Simulation summary

Formula; System; Functional; Remark; Transition-state energy relative to that on the clean surface, both referenced to the gas phase [eV]
surface reaction MoCl₅_ads → MoCl₄_ads + Cl_ads on Mo(110) with 5.3 × 10¹⁴ cm⁻² of preadsorbed NH; in-plane cell area 1.12 nm²; r2SCAN+rVV10//rev-vdW-DF2; "the same calculation in rev-vdW-DF2 missed its lab check on clean surfaces' barriers; the layer rearranges into a higher form than its reference, and a lower one may exist; the clean surface's value is doubtful; further bonds break past the saddle"; 0.52
the reaction Ru(EtCp)(dmpd)* → Ru(CH3C(CH)CHC(CH2)CH3)(EtCp)* + H* on Ru(0001) precovered with 0.6 dmpd per nm²; 1.59 nm² cell, dmpd: 2,4-dimethylpentadienyl; r2SCAN+rVV10//rev-vdW-DF2; "the same calculation in rev-vdW-DF2 missed its lab check on clean surfaces' barriers; it binds differently on the clean surface"; 0.33